Simulation summary

rev-vdW-DF2 predicts that Mg substituted for one N atom 2.4 Å below the N-terminated ε-TaN(10-11) surface (magnesium relaxes away from the ideal site) (remark: metastable, as the impurity lies over 1 eV lower away from the site) has a vertical position of Mg above the clean surface's outermost atoms of -1.33 angstrom, a Mg offset from the lattice site of 1.18 angstrom, a shortest Mg–N distance of 2.07 angstrom, a shortest Mg–Ta distance of 2.39 angstrom, a Mg Bader charge of 1.45 e and a maximum displacement of the host atoms of 0.73 angstrom.
rev-vdW-DF2 gives the Si-terminated C49-TiSi2(021) surface with one Si atom 5.4 Å below it replaced by Mg (lattice parameters a < c < b) (remark: the real surface would probably be partly covered by its own adatoms) a vertical position of Mg above the clean surface's outermost atoms of -5.59 angstrom, a Mg offset from the lattice site of 0.42 angstrom, a shortest Mg–Si distance of 2.56 angstrom, a shortest Mg–Ti distance of 2.65 angstrom, a Mg Bader charge of 1.40 e and a maximum displacement of the host atoms of 0.18 angstrom.